- Fr2PdSe2 (space group Immm), neutral Se interstitial, 40-atom cell: HSE06 theoretical largest energy gap near the Fermi level 1.730 eV, theoretical occupied-unoccupied gap 1.730 eV
- zinc-blende CdSe (space group F-43m), Pt substituting for Cd, 1 in 16: SevenNet-l3i5 (machine-learned potential) energy of substitution 2.24 eV
- NiB (110) (space group Pnma), 7.8 Å thick film: BEEF-vdW mean density of states in a window of roughly ±0.2 eV centred on EF 0.410 states/eV per atom
- Al3GaSbAs3 (space group R3m): LDA electron effective mass m* 0.11 m0
- Ca2MgCu2 (space group P-3m1), neutral point defect v_Ca, 30-atom cell, chemical potentials of the pure elements: r2SCAN+rVV10 (remark: doubtful) energy of formation 1.91 eV
- AcZn2PN4 (space group I-42m), neutral point defect v_Zn, 32-atom host supercell: HSE06 (remark: doubtful: a hybrid seldom loses a moment, so this one has probably kept a false state from its start) theoretical largest energy gap near the Fermi level 2.971 eV, theoretical occupied-unoccupied gap 0.000 eV, net magnetic moment of the simulation cell (spin only) 0.000 μ_B, highest spin magnetic moment among all atomic sites 0.001 μ_B
- TiMoCu (space group P4/nmm): EAM (force field) volume 15.2 Å³ per atom
- PdNi5Se8 (space group I-4m2), neutral point defect Se_i, 28-atom cell, chemical potentials of the pure elements: PBEsol energy of formation 1.74 eV
- SnGe9 (space group Cm), point defect B_Ge (site 4 of 5), on 1 of 27 sublattice sites: WC (remark: doubtful: it includes the strain energy of another functional's geometry) energy of substitution 0.88 eV
- Hf2Pt2S3Se5, neutral point defect v_Se (site 3 of 3) in a sheet, 36-atom host supercell: HSE06 (remark: doubtful) EA 5.44 eV
- NiSn6Bi (110) (space group C2/m), 3.4 Å thick film: LDA (remark: doubtful: it includes the strain energy of another functional's geometry) surface energy γ 0.71 J m-2
- Y2TeS (space group P6_3/mmc), neutral point defect v_S, 32-atom cell, chemical potentials of the pure elements: HSE06 (remark: doubtful: it includes the strain energy of another functional's geometry) energy of formation 5.05 eV
- TiNi2Ga (110) (space group P4/mmm), 4.3 Å thick film: HSE06 mean density of states in a window of roughly ±0.2 eV centred on EF 0.457 states/eV per atom
- InGaSSe (100) (space group Pmn2_1), 3.9 Å thick film: LDA EA 4.58 eV
- Pt2AgCu4 (space group R3m): r2SCAN volume 13.6 Å³ per atom
- FrPbBi (010) (space group Imm2), 14.3 Å thick film: HSE06 theoretical bandgap energy 1.10 eV
- Y4RuIr2 (space group R-3m): PBEsol+DMFT highest long-lived on-site d-electron moment in the paramagnetic (PM) phase 0.070 μ_B, largest instantaneous d-electron local moment 1.444 μ_B, mass enhancement m*/m 1.034
- AgCd2AlTe4 (space group I-42m), point defect Ge_Al, on 1 of 4 sublattice sites: r2SCAN+rVV10 theoretical largest energy gap near the Fermi level 0.510 eV, theoretical occupied-unoccupied gap 0.000 eV
- La3Ir (100) (space group Pnma), 7.3 Å thick film: r2SCAN+D3(BJ) WF 2.82 eV
- Sc2FeAg (space group P4/mmm): HSE06 theoretical bandgap energy 0.00 eV
- CaScTaIr2 (space group I-4m2), (100) surface, 4.3 Å film: optB88-vdW (remark: doubtful: it includes the strain energy of another functional's geometry) surface energy γ 1.61 J m-2
- Np2SO (space group P4/mmm): SevenNet-l3i5 (machine-learned potential) volume 19.3 Å³ per atom
- HgHfTiAg (space group Cmm2): HISS+SOC volume 19.1 Å³ per atom
- MgCd3ZnTe5 (space group Cm): r2SCAN a 7.894 angstrom, b lattice parameter 4.558 angstrom, length of lattice vector c 18.85 angstrom
- Ni3GeSi (11-20) (space group P-6m2), 9.5 Å thick film: r2SCAN surface energy γ 1.71 J m-2
- L12 Pt3In (111) (space group Pm-3m), 6.9 Å thick film: TM WF 4.99 eV
- Sc4PAsBi2 (space group P2/m), neutral point defect v_Sc (next to 1 As, 3 Bi and 2 P), 32-atom host supercell: HSEsol mean density of states in a window of roughly ±0.4 eV centred on EF 0.238 states/eV per atom
- Pd5Sn (space group C2/m), Pt substituting for Pd (site 3 of 3), 1 in 30: SOGGA mean density of states in a window of roughly ±0.4 eV centred on EF 0.813 states/eV per atom
- L12 Fe3Pt, point defect Mn_Fe, on 1 of 24 sublattice sites: PBEsol mean density of states in a window of roughly ±0.4 eV centred on EF 1.275 states/eV per atom, degree of spin polarisation around EF -21.80 %, net magnetic moment of the simulation cell (spin only) 64.92 μ_B, highest spin magnetic moment among all atomic sites 2.985 μ_B
- Fe2CoPt (space group I-4m2): r2SCAN C33 241.2 GPa, C44 67.28 GPa, highest spin magnetic moment among all atomic sites 3.120 μ_B
- BiSbOS2 (space group P4/nmm): MACE-MPA-0+D3(BJ) (machine-learned potential) enthalpy of formation -0.82 eV per atom
- Y3PSb2 (space group I4/mmm), (100) surface, 10.5 Å film: LDA (remark: doubtful) mean density of states in a window of roughly ±0.2 eV centred on EF 0.338 states/eV per atom